First-principles data

Crystal & Symmetry & Functional & Highest magnetic moment on any atom [μ_B] & J_s [T] & FM stabilisation energy against the most favourable competing order [meV per magnetic atom] \\
\hline
GeVO4 & I41md & r2SCAN+U & 0.82 & 0.00 & -2 \\